Task: estimate the SG4 result for Y2Sc2Sb3Te in Cmmm, no. 65 (remark: doubtful: it includes the strain energy of another functional's geometry).
Answer: alloy formation enthalpy from the Cmmm parent compounds Sc4Sb3Te and Y4Sb3Te 35.02 meV atom⁻¹